| Formula | Symmetry | Case | Functional | Remark | Result |
|---|---|---|---|---|---|
| trigonal Zr5TiN6 | P-3m1, trigonal | Hf substituting for Ti, substitution level 1/4 | r2SCAN | - | length of lattice vector a 3.215 Å; length of lattice vector c 15.73 Å; avg. dopant–NN distance (6 neighbors) 2.227 Å; ΔV/V (per-atom volumes) 0.805 % |
| orthorhombic Ba2Se3 | Cmc2_1, orthorhombic | Cs substituting for Ba, substitution level 1/12 | MACE-MPA-0 (machine-learned potential) | - | energy of substitution 2.08 eV |
| monoclinic Pt5Ag6 | Cm, monoclinic | - | r2SCAN+SOC | - | N(E) within ~0.4 eV of E_F 0.515 states/eV per atom |
| rhombohedral Y3Sc4N7 | R-3m, rhombohedral | neutral Sc-on-Y antisite defect (site 2 of 2), vs. pure elements, 42 atoms/cell | PBEsol | doubtful: it relaxed to a cell whose proportions differ from the given one's by over 8% | E_form -0.44 eV |
| DyNi2Si2 | I4/mmm | (100) surface, 3.9 Å film | r2SCAN | doubtful: the cell isn't fully relaxed | theoretical bandgap energy 0.00 eV |
| (11-20)-oriented rhombohedral Pt2NiAg surface | R-3m, rhombohedral | 6.8 Å thin film | HSE06 | - | electron work function 4.50 eV |
| (110)-oriented orthorhombic Cu2SnS2Se surface | Cmc2_1, orthorhombic | 5.8 Å thin film | optB86b-vdW | doubtful: it includes the strain energy of another functional's geometry | specific surface energy 0.54 J/m2 |
| monoclinic Hf4Zr3C2N5 | Cm, monoclinic | - | PBEsol | - | N(E) within ~0.4 eV of E_F 0.273 states/eV per atom |
| Cs2AuH5 | I4mm | Rb substituting for Cs, 1 in 8 | r2SCAN | - | length of lattice vector a 6.237 Å; length of lattice vector c 9.341 Å; avg. dopant–NN distance (10 neighbors) 3.162 Å; ΔV/V (per-atom volumes) -1.813 % |
| trigonal Pd4Cu3Ga2 | P-3m1, trigonal | - | LDA | doubtful: it includes the strain energy of another functional's geometry | E_f -0.39 eV per atom |
| monoclinic ordered Mg0.625Zn0.375O | Pm, monoclinic | neutral vacant O site (site 6 of 8), 32 atoms/cell | DD-RSH-CAM | - | theoretical largest E_g near the Fermi energy 4.124 eV; theoretical HOMO-LUMO gap 4.124 eV |
| rhombohedral Hf6NbC7 | R-3m, rhombohedral | neutral N interstitial defect, 42 atoms/cell | TM | - | N(E) within ~0.4 eV of E_F 0.231 states/eV per atom |